Calculated properties

- AuPd2Sn (P-6m2): PBEsol (remark: doubtful: it relaxed to a cell whose proportions differ from the given one's by over 8%) directionally averaged resistivity–mean free path product 13.38 10⁻¹⁶ Ω m², resistivity–mean free path product in the basal plane 13.00 10⁻¹⁶ Ω m², ρ$_{0}$ × λ (∥ c) 14.24 10⁻¹⁶ Ω m², Voigt-Reuss-Hill Poisson ratio ν$_{VRH}$ 0.407
- trigonal TiMoN (P3m1, #156): r2SCAN directionally averaged resistivity–mean free path product 10.93 10⁻¹⁶ Ω m², resistivity–mean free path product in the basal plane 11.39 10⁻¹⁶ Ω m², ρ$_{0}$ × λ (∥ c) 10.10 10⁻¹⁶ Ω m², Voigt-Reuss-Hill Poisson ratio ν$_{VRH}$ 0.276, polycrystalline longitudinal sound velocity 7.649 km s⁻¹, shear sound speed (polycrystalline) 4.257 km s⁻¹